Calculated properties

| crystal | space group | case | theory | remark | result |
|---|---|---|---|---|---|
| MgNbAl4 | F-43m | - | DFT-r2SCAN | - | bulk modulus B0 110 GPa |
| LaHTeSe | Pm, monoclinic | - | r²SCAN+D3(BJ) | - | E_f -1.25 eV atom⁻¹ |
| MgYCu2 | Fm-3m | - | HISS | - | bulk modulus B0 68 GPa |
| Cs3TaO2S2 | Imm2 | - | PET-OMat-S (machine-learned potential) | - | atomic volume 38.2 Å^3/atom |
| infinite-layer CuSrO2 | - | - | r²SCAN+D3(BJ) | - | D(E) averaged from about 0.2 eV below to about 0.2 eV above EF 0.173 states/eV per atom; mean Fermi speed 6.948 10⁵ m/s |
| Ga4In3P6As | R3m, rhombohedral | +1.5% biaxial strain in the (0001) plane | DFT-HSE06 | without LO-TO splitting | highest phonon wavenumber at q = 0 (without LO–TO splitting) 381 cm-1 |
| Pt6Nb2TaMg3 | Cmmm, orthorhombic | - | DFT-r2SCAN | - | mean interatomic distance between niobium and its 12 nearest neighbouring atoms 2.832 Å |
| Pd10TaZr | C2/m, monoclinic | - | DFT-PBEsol | without LO-TO splitting | highest phonon wavenumber at q = 0 (without LO–TO splitting) 223 cm-1 |